Calculated properties

otherwise bare Ge(001)-(2×1), reaction CH2CH(CH3)2* → H* + CH2C(CH3)2(g) (β-hydride elimination; the group's β H atom goes to a surface Ge atom that is two bonds from its site) at the two atoms of one dimer (Ge-CH2CH(CH3)2 and Ge-H), 2.56 nm² cell by HSE06-D3(BJ)//r2SCAN+rVV10 (remark: not checked against measurements) => reaction energy ΔEr to the isolated products 1.96 eV, ΔE_rxn (adsorbed products, before desorption) 0.92 eV, desorption energy of the gas-phase product 1.04 eV
OH-terminated α-cristobalite SiO2(101) with 4.9 single Si-OH groups per nm², band of the bend of OH bonded to Si (mixed with the Si-O stretch of OH bonded to Si; motion of the slab's own bonds; the lower in wavenumber of 2 such; 2 modes per cell) at the reacting site before the step O-HfCl3* + Me2NNH2 → O-HfCl2(NHNMe2)* + HCl (earlier: HfCl4 binds at O-H and loses Cl as HCl), 1.6 nm² cell by r2SCAN+rVV10 (remark: such values missed their lab check in r2SCAN+rVV10; less sure, as it couples to atoms that were held) => harmonic vibrational frequency of the band's lowest mode 858 1/cm, highest harmonic frequency in the band 869 1/cm, harmonic vibrational frequency for an electric field normal to the surface 868 1/cm, harmonic IR band position for light polarized parallel to the surface 860 1/cm
gaseous PbCl, name: lead monochloride by binary-encounter-Bethe (BEB) theory on G0W0 levels//ωB97X-D3(BJ) (remark: not checked against measurements; too low, as an outer core shell is left out) => total ionization cross section at an incident electron energy of 8 eV 0.292 Å², total ionization cross section at an incident electron energy of 10 eV 0.843 Å², total ionization cross section at an incident electron energy of 12 eV 1.63 Å², total ionization cross section at an incident electron energy of 15 eV 3.24 Å², total ionization cross section at an incident electron energy of 20 eV 5.36 Å², total ionization cross section at an incident electron energy of 30 eV 7.66 Å²
sapphire (Al2O3), F_O-H_i associate, net spin 1 μB at charge +3 and 0 μB at charge +2, in a metastable form at charge +3 by HISS (remark: the pair isn't bound at some charges; such values missed their lab check) => Eem^vert (e⁻ capture, initial q = +3) 7.08 eV, vertical hole photoionization energy of the defect in charge state +3 2.37 eV
reaction Ni(tmeda)Cl2* + AlI3* → Ni(tmeda)Cl* + AlClI3* on Al-terminated NiAl(100), tmeda: tetramethylethylenediamine by harmonic transition-state theory on r2SCAN+rVV10//rev-vdW-DF2 (remark: the same calculation in rev-vdW-DF2 missed its lab check on barriers; the barrier may be far too high, as the path may not begin at the reactant's lowest pose; only an estimate, as no saddle converged; further bonds break past the saddle) => lg(kf/s⁻¹) at 200 °C, site-normalised, unit coverages 8.3, lg(kf/s⁻¹) at 300 °C, site-normalised, unit coverages 9.2, lg(kf/s⁻¹) at 400 °C, site-normalised, unit coverages 9.8
a-InZnO (In:Zn = 2:1), O atom (bonded to 3 In at 2.11 to 2.20 Å), defect-free, quenched sample 4 by LAK on r2SCAN geometries (remark: such values missed their lab check; a learned potential made the glass) => ¹⁷O quadrupolar coupling constant C_Q -1.55 MHz
the reaction Si2H6* → 2 SiH3* on Mo(321) precovered with 3.6 N(CH3)2 per nm², 1.11 nm² cell by optB88-vdW//rev-vdW-DF2 (remark: not checked against measurements; an adsorbed state may be short-lived; only a state on top of the layer, and a chemisorbed one may have been missed; it may split as it lands) => reaction energy at infinite separation of the adsorbed species -2.55 eV
SiH3SiH2–H bond-breaking step Si2H6* → SiH3SiH2* + H* on Si-terminated t-MoSi2(112) with 9.7 CO nm⁻² preadsorbed, 1.24 nm² cell by harmonic transition-state theory on rev-vdW-DF2 (remark: this method missed its lab check on clean surfaces' barriers; the surface itself rearranges; the layer has a lower arrangement that the search missed; the layer rearranges into a higher form than its reference, and a lower one may exist; may include a further rebuilding of the surface; a lower path may have been missed) => log10 of the forward rate coefficient in s⁻¹ at 200 °C -12.6, log10 of the forward rate coefficient in s⁻¹ at 300 °C -8.3, log10 of the forward rate coefficient in s⁻¹ at 400 °C -5.3
gas-phase protolysis of Rh(hfac)(CO)2 by HI to RhI(CO)2 + H(hfac), Hhfac: hexafluoroacetylacetone (enol), hfac: hexafluoroacetylacetonate by ωB97M-V//ωB97X-D3(BJ) (remark: this method missed its lab check on activation energies) => activation enthalpy ΔH‡ at 298 K for the singlet pathway from isolated reactants 60.9 kJ/mol
a-InGaO (In:Ga = 2:1), Ga atom (bonded to 5 O; 3.71 Å from the defect) at an O vacancy holding one H (charge -1; as H on metal; the missing O was bonded to 2 In and 2 Ga; nearest metals In at 1.9 Å, Ga at 1.9 Å, Ga at 2.1 Å, In at 2.6 Å and Ga at 3.5 Å) by LAK on r2SCAN geometries (remark: such values missed their lab check; a learned potential made the glass; metals trap two of the electrons, and in HSE06 such forms are almost never as stable as charge +1) => C_Q(⁷¹Ga) 27.4 MHz
unmodified GaN (10-10) surface, ordered monolayer of the thiol C12H23F3S (R-SH → RS* + H*, R = 12,12,12-trifluorododecyl, H* on a surface anion) by rev-vdW-DF2 (remark: not checked against measurements; a small difference, which magnifies errors) => energy change per molecule added on taking the packing density from 2.43 to 3.04 per nm² (negative if energy is released) -4.0 eV, energy change per molecule added on taking the packing density from 3.04 to 4.06 per nm² (negative if energy is released) -3.6 eV
monoclinic HfO2, Ag_Hf, charge +2, spin 1/2, about C1 symmetry, nucleus: Ag with 6 O at 1.95 to 2.10 Å, part of the defect, 2.84 Å from the atom with the most spin by r2SCAN on HSE06 geometries (remark: transition-metal guests' couplings missed their lab check) => isotropic component of the silver-107 hyperfine tensor 3.00 MHz, anisotropic ¹⁰⁷Ag hyperfine constant b (A∥ = a + 2b) 0.23 MHz